DFT results

Task: estimate the DFT (PBEsol) result for a neutral missing H atom (v_H) in H4CoO2Br2 in C2/m (27-atom cell) (remark: doubtful: the result may have an error that comes from the set-up or the analysis).
Answer: largest on-site spin moment 2.525 Bohr magnetons

Task: estimate the PET-OMAD-S (machine-learned potential) result for Sc5AsSe4 in Immm.
Answer: ΔEf -1.67 eV/atom

Task: estimate the DFT (PBEsol) result for Hf2RhNiCu2Al2 in P-4m2.
Answer: density of states within about 0.4 eV of the Fermi energy 0.516 states/eV per atom

Q: What does optB86b-vdW give for Heusler FeCo2Ge in Fm-3m?
A: The density of states within about 0.4 eV of the Fermi energy is 1.179 states/eV per atom, the spin polarisation in the vicinity of the Fermi level is -67.25 % and the largest on-site spin moment is 2.778 Bohr magnetons.

Task: estimate the r2SCAN+rVV10 result for a K atom occupying a Hf lattice site (K_Hf) (13-fold site) in Hf3Te2 in I4/mmm (1 in 15).
Answer: lattice parameter a 3.760 Å, unit cell dimension c 18.24 Å, mean distance between the dopant and its 13 nearest neighbours 3.476 Å and ΔV_atom/V_atom 4.228 %

Task: estimate the r2SCAN meta-GGA result for a Se atom occupying a P lattice site (Se_P) in YPt3P in Pm (1 in 6).
Answer: density of states within about 0.4 eV of the Fermi energy 0.462 states/eV per atom

Q: What does HSE06 hybrid DFT give for the (101) face of Au5Ag4Ge in P4/mmm (11.4 Å film)?
A: The electron work function is 4.53 eV.

Task: estimate the HSE06 hybrid DFT result for the (100) surface of In2Sn5 in Immm (6.7 Å film).
Answer: calculated band gap Eg 0.00 eV

Task: estimate the r2SCAN meta-GGA result for an As atom occupying a Sn lattice site (As_Sn) in Nb4SnSe8 in F-43m (1 in 4) (remark: doubtful: the moment doesn't fit the electron count, so bands are partly filled on this k-mesh).
Answer: net spin magnetic moment per cell 1.998 Bohr magnetons and largest on-site spin moment 0.293 Bohr magnetons

Q: What does r2SCAN meta-GGA give for Se substituting for P (site 3 of 3) in La2Ni4GeP3 in Cmm2 (1 in 9)?
A: The density of states within about 0.4 eV of the Fermi energy is 0.556 states/eV per atom.

Task: estimate the DFT-LDA result for a neutral missing Al atom (v_Al) (next to 8 Al and 4 Mo) in TiMoAl4 in I-4m2 (48-atom cell, from the pure elements) (remark: doubtful: it includes the strain energy of another functional's geometry).
Answer: defect formation energy 1.69 eV

Task: estimate the r2SCAN meta-GGA result for Sn3Ge3Si in Cm.
Answer: lattice parameter a 14.11 Å, b lattice parameter 4.260 Å, unit cell dimension c 12.82 Å and lattice angle β of the conventional cell 95.98 degrees